{"formula": "SiCl2I2 on Si-terminated NbSi2(10-12)", "xc": "rev-vdW-DF2", "remark": "this method missed its lab check on binding energies", "harmonic Gibbs free energy of adsorption at 10 Pa and 200 °C [eV]": 0.65, "harmonic Gibbs free energy of adsorption at 10 Pa and 300 °C [eV]": 0.91, "harmonic Gibbs free energy of adsorption at 10 Pa and 400 °C [eV]": 1.17}
{"formula": "(111) face of bare copper", "case": "ordered monolayer of the carboxylic acid C19H38O2 (R-COOH → RCOO* + ½ H2, R = octadecyl), Γ = 3.64 molecules nm⁻², 1/cell", "xc": "rev-vdW-DF2", "remark": "not checked against measurements", "ΔE_rxn per molecule (vs uncoated surface + gas, negative if favourable) [eV]": -2.01, "reaction energy per unit area relative to the uncoated surface and gas-phase molecules (negative = favorable) [eV/nm²]": -7.3, "φ (uncoated substrate) [eV]": 5.07}
{"formula": "tetragonal ScSn2", "sg": "I41/amd", "case": "cell and coordinates from the r²SCAN meta-GGA", "xc": "LAK + Boltzmann transport with a constant mean free path", "remark": "the same calculation in r2SCAN missed its lab check; so anisotropic that a polycrystal's value can lie far from the mean", "apparent carrier density 1/(e·abs(⟨R_H⟩)) at 295 K [×10²² cm⁻³]": 4.89, "Hall mobility at 295 K divided by the mean free path in nm [cm²/(V s)]": 0.745}
{"formula": "Si0.5Ge0.5(100)-(2×1) with the dangling bond of each dimer atom saturated by one H", "case": "PCl3 adsorbed, 1.22 nm² periodic slab model", "xc": "HSE06-D3(BJ)//r2SCAN+rVV10", "remark": "not checked against measurements; one random arrangement of the alloy", "molecular adsorption energy (negative if bound) [eV]": -0.49}
{"formula": "an O vacancy holding one H in amorphous In-Ga-Zn oxide (In:Ga:Zn = 5:1:3)", "case": "mean over sites", "xc": "HSE06 (relaxed in HSE06) + transition-state theory with r2SCAN prefactors", "remark": "a learned potential made the glass; not checked against measurements; in r2SCAN it would probably ionise first at some sites", "order of magnitude (log10) of the per-second rate of the lowest-barrier H hop among the metals at 100 °C, charge state +1": -11.0, "order of magnitude (log10) of the per-second rate of the lowest-barrier H hop among the metals at 250 °C, charge state +1": -4.0, "order of magnitude (log10) of the per-second rate of the lowest-barrier H hop among the metals at 400 °C, charge state +1": -0.1}
{"formula": "amorphous oxide with a metal composition of In:Ga:Zn = 2:1:1", "case": "O atom (bonded to 3 In and 1 Zn; 2.76 Å from the defect) at interstitial H (charge -1; as a hydroxyl; nearest metals In at 2.5 Å, In at 2.7 Å, Zn at 2.7 Å, In at 2.8 Å and Ga at 3.0 Å)", "xc": "r2SCAN meta-GGA", "remark": "not checked against measurements; a learned potential made the glass; metals trap two of the electrons, and in HSE06 such forms are almost never as stable as charge +1; includes a lasting rearrangement of the glass; without the cell's charged background, about 0.2 eV higher per unit of positive charge; with the core hole its sign may differ", "O 1s BE shift (initial state only) vs. mean O BE of the defect-free film [eV]": 0.24, "O 1s binding energy shift in the initial-state approximation, relative to the same atom without the defect [eV]": 0.36}
{"formula": "a-Si3N4 with an areal density of 4.3 per nm² for NH2 and 4.3 per nm² for NH", "case": "reaction N-[C4H8O]* + Ru(EtCp)2 → N-Ru(EtCp)* + [C4H8O]EtCp* (Ru(EtCp)2 = bis(ethylcyclopentadienyl)ruthenium) at a full inhibitor layer of butanal (bound by butanal → C4H8O*; 0.9 per nm²), 1.16 nm² periodic slab model", "xc": "r2SCAN+rVV10", "remark": "not checked against measurements; a structure isn't fully relaxed; from a constrained structure, not a true saddle; its edge-sharing tetrahedra may be unusually reactive; one patch of a glass that a learned potential made; the slab has a lower form", "ΔE_TS (vs. separated reactants) [eV]": 4.91, "reaction barrier from the adsorbed state [eV]": 5.98}
{"formula": "methylated amorphous SiO2 (a model of SiOCH), with 2.8 Si-CH3 and 1.4 OH per nm²", "case": "pivalic acid adsorbed, 1.45 nm² cell", "xc": "transition-state theory on r2SCAN+rVV10", "remark": "not checked against measurements; one patch of a glass that a learned potential made; the slab may have a lower form", "k_B T² d ln k_des/dT for molecular desorption at 250 °C [eV]": 0.79, "base-10 logarithm of the Arrhenius A factor for non-dissociative desorption in s⁻¹ at 250 °C": 17.6, "log10 k_des (k_des in s⁻¹) for desorption of the intact molecule at 150 °C": 8.1, "log10 k_des (k_des in s⁻¹) for desorption of the intact molecule at 250 °C": 10.0, "log10 k_des (k_des in s⁻¹) for desorption of the intact molecule at 350 °C": 11.2, "log10 k_des (k_des in s⁻¹) for desorption of the intact molecule at 450 °C": 12.0}
{"formula": "free pair of neutral sulfur and mercury atoms", "case": "lowest-lying state found, classical elastic scattering, repulsive part of the interaction, vs. relative kinetic energy", "xc": "scalar-relativistic MP2", "remark": "not checked against measurements; less sure, as one determinant describes the pair poorly", "σ_m at 1000 eV [Å²]": 1.44}
{"formula": "clean (111) surface of Ir", "case": "reaction C5H5* → C5H4* + H* (ligand's decomposition on a metal; following CpH → C5H5* + H), 1.02 nm² simulation cell", "xc": "transition-state theory on RPBE//r2SCAN+rVV10", "log10 of the rate constant in s⁻¹ at 100 °C": -1.6, "log10 of the rate constant in s⁻¹ at 200 °C": 1.5, "log10 of the rate constant in s⁻¹ at 300 °C": 3.6, "log10 of the rate constant in s⁻¹ at 400 °C": 5.1}
{"formula": "free pair of neutral selenium and krypton atoms", "case": "lowest electronic state found, relative to the separated-atom limit", "xc": "scalar-relativistic ωB97M-V", "remark": "not checked against measurements", "pair potential V(r) at r = 3.5 Å [eV]": -0.009}
{"formula": "H interstitial in amorphous In-Ga-Zn-O (In:Ga:Zn = 5:1:6)", "case": "28 electron-trapping sites sampled, Fermi level at the CBM", "xc": "DD-PBE0", "remark": "a learned potential made the glass", "fraction of sites for which q = +1 is the stable charge state [%]": 100}